W7Cr (C2/m)
functional: RPBE
electronic density of states near the Fermi level (within about 0.2 eV): 0.521 states/eV per atom